DFT results

orthorhombic BePb2S3 (#71) | r²SCAN | electronic density of states near the Fermi level (within about 0.2 eV) 0.077 states/eV per atom
Al2NP (Pmc21) | WC | E_form -0.86 eV atom⁻¹